Task: estimate the GGA-PBE result for Cs2AgAu (space group R-3m).
Answer: density 4.36 g/cm³, energy above competing phases 49 meV/atom and cohesive energy 1.86 eV/atom